Simulation summary

1. amorphous TiSi2O6 with one added Ru atom, 0 charge state, average over supercells: r²SCAN (remark: a learned potential made the glass; an electronic state is unsure; charge or spin leaves the guest in some cells; a saddle is unconfirmed) Bader charge of Ru (at the transition state of migration) 0.70 e, net spin moment (at the transition state of migration) 2 μB, distance from Ru to its nearest atom (at the transition state of migration) 2.02 Å, strain energy of the glass (at the transition state of migration) 2.53 eV
2. clean Ru(0001), surface Ru atom (bonded to 9 Ru, and to 2 C of the adsorbate; 0.1 Å above the adsorbate-free surface's top heavy atom) beside intact adsorbed Ru(acac)3, coverage 0.63 × 10¹⁴ cm⁻²: r²SCAN on r²SCAN+rVV10 geometries (remark: partly dissociated, with a bond stretched by over 18%) Bader charge of Ru (ground state) 0.08 e, Bader charge of Ru (with the core hole, counting its charge) -0.22 e
3. clean Mo(110), Ru atom (bonded to 5 C, and to 4 Mo of the surface) of intact adsorbed (benzene)(1,3-cyclohexadiene)ruthenium, coverage 0.89 × 10¹⁴ cm⁻²: r²SCAN on r²SCAN+rVV10 geometries (remark: partly dissociated, with a bond stretched by over 18%) Bader charge of Ru (ground state) -0.03 e, Bader charge of Ru (with the core hole, counting its charge) -0.27 e, adsorbate's gain of Bader electrons with the core hole (which overstates the charge transfer) 1.02
4. amorphous SiO2 sandwiched between Ru(0001) electrodes with 1.1 additional O atoms/nm², Ru atom (bonded to 11 Ru at 2.64 to 2.73 Å and 1 Al at 2.77 Å; bonded to the added Al; 2.0 Å into the electrode from the electrode's outer plane) at Al on Ru's site (in the electrode's outer plane) in a stack: r²SCAN (remark: one small model of the interface) Bader charge of Ru (ground state) -0.16 e